Computed values

Compound & Space group & Functional & Calculated band gap Eg [eV] \\
\hline
SnC2O6 & C222, no. 21 & GGA-PBE & 2.26 \\